We ran PBEsol ΔSCF on r2SCAN+rVV10 geometries on a surface Hf atom (bonded to 7 O; 1.8 Å below the adsorbate-free surface's top heavy atom) beside intact adsorbed TaCl5 on HfO2(-111) (monoclinic, hydroxylated, 2.3 terminal OH nm⁻² + 2.3 bridging OH nm⁻²) (surface coverage 0.76 nm⁻²) (remark: its lab check passed, but had no case like this; a bond of the surface opens; less sure for a transition metal in a compound) and found that its Hf 4f7/2 chemical shift referenced to the substrate's own Hf 4f7/2 line is 0.16 eV.